Simulation summary

* Cs2AgAuTe2 (space group P-6m2), +1% uniaxial strain along [0001], other dimensions held: DFT-LDA elastic strain energy 0.382 meV/atom, uniaxial stress σ (positive in tension) 0.370 GPa
* MgAl2Se4 (space group I-42m), +3% biaxial strain in the (001) plane, other dimensions held: GGA-PBEsol elastic strain energy 13.46 meV/atom, average in-plane normal stress (+ tensile, − compressive) 2.712 GPa
* B4 P3 Sb1 (space group P3m1), +0.5% uniaxial strain along [1-100]: r²SCAN elastic strain energy 0.349 meV/atom, uniaxial stress σ (positive in tension) 1.692 GPa
* quartz (SiO2) (space group P3221), +2.25% shear strain between [1-100] and [0001]: r²SCAN elastic strain energy 1.207 meV/atom, shearing stress 1.374 GPa
* Ga1 Sn1 Ti4 (space group P-6m2), -4.5% biaxial strain in the (11-20) plane, other dimensions held: PET-OMAD-S (machine-learned potential) elastic strain energy 62.82 meV/atom, average in-plane normal stress (+ tensile, − compressive) -15.45 GPa
* O4 Sc1 Y1 (space group Cm), +2% biaxial strain in the (010) plane, other dimensions held: DFT-LDA elastic strain energy 11.09 meV/atom, average in-plane normal stress (+ tensile, − compressive) 7.669 GPa
* Ge1 N8 Si5 (space group F-43m), +1.6% uniaxial strain along [111]: GGA-PBEsol elastic strain energy 4.620 meV/atom, uniaxial stress σ (positive in tension) 10.76 GPa
* In1 N4 Sc2 Y1 (space group Pmm2), -2% biaxial strain in the (010) plane: optPBE-vdW elastic strain energy 12.24 meV/atom, average in-plane normal stress (+ tensile, − compressive) -7.905 GPa